Computed values

r²SCAN gives Mg3Si6P8 (P4332) a theoretical minimum direct band gap of 2.26 eV. r²SCAN gives Co2VIn (P4/mmm) a bulk elastic modulus of 159 GPa. r²SCAN gives Y$_6$RhPd$_2$ (#71) an interband ε$_2$ at 3 eV of 9.9 and an interband ε$_2$ at 5 eV of 6.3. r²SCAN predicts that La4CoIn3 (P4/mmm) has a ⟨V$_{Bader}$⟩(La) of 25.5 Å³, a ⟨V$_{Bader}$⟩(Co) of 24.6 Å³ and a ⟨V$_{Bader}$⟩(In) of 35.1 Å³. r²SCAN shifted to the HSE06 gap gives CaSF (Cmce) a long-wavelength limit of the optical refractive index n$_∞$ of 2.03, an electronic contribution to the dielectric constant of 4.11, a refractive index at a wavelength of 589 nm of 2.10, a static electronic birefringence of 0.289, a Δn(589 nm) of 0.340 and a direct absorption edge (α = 1 μm⁻¹) of 3.32 eV. r²SCAN+rVV10 gives NaYHgCl6 (P-31c) an Y 4d PDOS per atom integrated over occupied states of 1.6, a Hg 5d PDOS per atom integrated over occupied states of 10, a DOS-weighted average of E − E$_{VBM}$ over occupied Hg 5d states of -4.91 eV, a Cl 3p PDOS per atom integrated over occupied states of 5.5 and a DOS-weighted average of E − E$_{VBM}$ over occupied Cl 3p states of -1.37 eV. r²SCAN gives V$_4$Ru$_5$Ge (#123) an interband ε$_2$ at 0.5 eV of 93, an interband ε$_2$ at 0.75 eV of 50, an interband ε$_2$ at 1 eV of 33, an interband ε$_2$ at 1.25 eV of 29, an interband ε$_2$ at 1.5 eV of 30 and an interband ε$_2$ at 2 eV of 34. r²SCAN predicts that CaCuMg14O16 (P4/mmm) has an elastic constant C$_{11}$ of 297 GPa, an elastic constant C$_{12}$ of 94.1 GPa, an elastic constant C$_{13}$ of 98.0 GPa, an elastic constant C$_{33}$ of 280 GPa, an elastic constant C$_{44}$ of 138 GPa and an elastic constant C$_{66}$ of 140 GPa. r²SCAN+rVV10 predicts that Cs5GaBr6 (C2/m) has a ΔE$_f$ of -1.74 eV atom⁻¹. r²SCAN gives K$_2$Ti$_2$Sn$_2$O$_7$ (#164) an electron effective mass of 1.20 m₀. r²SCAN shifted to the HSE06 gap predicts that Bi$_3$AsO$_7$ (#2) has a principal refractive index at 589 nm (23° from a) of 2.33, an index of refraction at 589 nm along a principal axis tilted 43° from b of 2.37 and a refractive index n for 589 nm light polarised at 7° to the c axis of 2.43. r²SCAN+rVV10 predicts that BaSrIrSi (#160) has a bulk elastic modulus of 30 GPa. r²SCAN predicts that Sc3HfGa4 (Pmma) has a V$_{zz}$ at the Hf nucleus of 6.28 ×10²¹ V/m², a Hf quadrupolar asymmetry parameter η$_Q$ of 0.55, a modulus of the hafnium nuclear quadrupole coupling e²Qq/h of 512 MHz and a highest pure quadrupole resonance frequency of hafnium of 106 MHz. r²SCAN predicts that Li2PdP2O7 (Imma) has an electron effective mass of 4.70 m₀. r²SCAN gives Zr$_3$Bi (#11) a nearest-neighbour Zr–Bi distance of 3.04 angstrom. r²SCAN gives SrTeO$_4$ (strontium tellurate) (#88) a bulk elastic modulus of 74 GPa. r²SCAN gives YSc$_2$Au$_2$ (#127) a V$_{zz}$ at the Y nucleus of 9.19 ×10²¹ V/m², an Y quadrupolar asymmetry parameter η$_Q$ of 0.00, a V$_{zz}$ at the Sc nucleus of 2.45 ×10²¹ V/m², a Sc quadrupolar asymmetry parameter η$_Q$ of 0.80, a modulus of the scandium nuclear quadrupole coupling e²Qq/h of 13.0 MHz and a highest pure quadrupole resonance frequency of scandium of 2.60 MHz. r²SCAN gives Y5Rh2O12 (C2/m) an average volume per atom of 13.1 A^3/atom. r²SCAN+rVV10 predicts that C$_{14}$H$_{16}$CdN$_2$O$_6$ (#14) has an average N Bader charge of -1.34 e, an average H Bader charge of 0.22 e, an average Cd Bader charge of 1.37 e, an average C Bader charge of 0.39 e and an average O Bader charge of -1.27 e. r²SCAN shifted to the HSE06 gap predicts that Ba$_2$Zn$_2$B$_6$O$_{13}$ (#2) has a refractive index n for 589 nm light polarised at 23° to the c axis of 1.62, an index of refraction at 589 nm along a principal axis tilted 49° from b of 1.69 and a principal refractive index at 589 nm (22° from a) of 1.69. r²SCAN predicts that La$_{12}$Fe$_2$In$_3$ (#139) has an average La Bader charge of 0.68 e, an average Fe Bader charge of -1.35 e and an average In Bader charge of -1.81 e. r²SCAN+rVV10 gives C$_{18}$H$_{17}$NO (#2) a nearest-neighbour C–H distance of 1.08 angstrom, a nearest-neighbour C–O distance of 1.23 angstrom, a nearest-neighbour C–C distance of 1.34 angstrom and a nearest-neighbour C–N distance of 1.37 angstrom. r²SCAN gives Sr$_2$Pd$_3$CuAl$_4$ (#115) an interband ε$_2$ at 0.5 eV of 101, an interband ε$_2$ at 0.75 eV of 53, an interband ε$_2$ at 1 eV of 35, an interband ε$_2$ at 1.25 eV of 27, an interband ε$_2$ at 1.5 eV of 17 and an interband ε$_2$ at 2 eV of 12. r²SCAN predicts that Pr$_4$NdN$_5$ (#79) has a ΔE$_f$ of -1.52 eV atom⁻¹.